DFT results

r²SCAN run on TiTa3Nb2Ru6 (P4mm, No. 99) finished: elastic tensor component C33 = 347.2 GPa, elastic tensor component C44 = 79.74 GPa, VRH Poisson's ratio = 0.336, polycrystalline longitudinal sound velocity = 5.448 km s⁻¹, shear sound speed (polycrystalline) = 2.709 km s⁻¹, θ_D from elastic constants = 362.2 K
HSE06 run on Cs2LuScS4 (R-3m) finished: elastic tensor component C33 = 100.3 GPa, elastic tensor component C44 = 26.74 GPa, VRH Poisson's ratio = 0.242, polycrystalline longitudinal sound velocity = 4.271 km s⁻¹, shear sound speed (polycrystalline) = 2.491 km s⁻¹, θ_D from elastic constants = 274.4 K
PBEsol run on CaCoGe (P4/nmm, No. 129), external pressure of 6 GPa finished: elastic tensor component C33 = 130.9 GPa, elastic tensor component C44 = 41.92 GPa, VRH Poisson's ratio = 0.281, polycrystalline longitudinal sound velocity = 5.504 km s⁻¹, shear sound speed (polycrystalline) = 3.040 km s⁻¹, θ_D from elastic constants = 392.7 K
PBEsol run on Ta5Mn4Co (P4/mmm, No. 123) finished: elastic tensor component C33 = 422.0 GPa, elastic tensor component C44 = 82.05 GPa, VRH Poisson's ratio = 0.322, polycrystalline longitudinal sound velocity = 5.226 km s⁻¹, shear sound speed (polycrystalline) = 2.681 km s⁻¹, θ_D from elastic constants = 371.9 K
r²SCAN run on MgSn2Sb2 (R-3m, No. 166), same cell size and shape as MgSn2As2 finished: elastic tensor component C33 = 117.4 GPa, elastic tensor component C44 = 62.58 GPa, VRH Poisson's ratio = 0.311, polycrystalline longitudinal sound velocity = 4.597 km s⁻¹, shear sound speed (polycrystalline) = 2.409 km s⁻¹, θ_D from elastic constants = 277.6 K
HSE06 run on ScCrC2 (P4/nmm) finished: elastic tensor component C33 = 501.2 GPa, elastic tensor component C44 = 82.31 GPa, VRH Poisson's ratio = 0.291, polycrystalline longitudinal sound velocity = 8.544 km s⁻¹, shear sound speed (polycrystalline) = 4.642 km s⁻¹, θ_D from elastic constants = 709.9 K
PBEsol run on Mg5Zr4 (I4/mmm) finished: elastic tensor component C33 = 77.08 GPa, elastic tensor component C44 = 54.94 GPa, VRH Poisson's ratio = 0.275, polycrystalline longitudinal sound velocity = 5.003 km s⁻¹, shear sound speed (polycrystalline) = 2.787 km s⁻¹, θ_D from elastic constants = 328.8 K
PBEsol run on ScZr8 (P6/mmm, No. 191) finished: elastic tensor component C33 = 208.7 GPa, elastic tensor component C44 = 38.56 GPa, VRH Poisson's ratio = 0.272, polycrystalline longitudinal sound velocity = 5.085 km s⁻¹, shear sound speed (polycrystalline) = 2.846 km s⁻¹, θ_D from elastic constants = 335.7 K